{"formula": "CH₃NC(CH₂)NCH₃ on Si-terminated CoSi₂(111) with 5.4 Cl atoms per nm² preadsorbed", "case": "1.12 nm² of surface per periodic cell", "xc": "rev-vdW-DF2", "remark": "the surface itself rearranges; the layer rearranges into a lower form than its reference", "adsorbate-induced work function change [eV]": -0.57}